formula, space group, system, functional, remark, smallest-magnitude principal value of the ⁹¹Zr hyperfine tensor [MHz], A(⁹¹Zr) principal value (middle in magnitude) [MHz], ⁹¹Zr principal hyperfine coupling constant of largest magnitude [MHz]
monoclinic ZrO2, P21/c, "F on O's site next to interstitial F, charge -1, spin 1/2, on the O site with 3 Zr at a mean 2.09 Å, about C1 symmetry, nucleus: Zr with 6 O at 2.03 to 2.30 Å and 1 F at 2.34 Å, 3.42 Å from the atom with the most spin", HSE06, "hardly checked against measurements for such a metal; much of the isotropic part may be the PAW potential's error; the isotropic part is numerically unsure by about 3 MHz; the orbital term is left out, and may be large; the isotropic part lacks core polarization", 4.79, 6.65, 8.26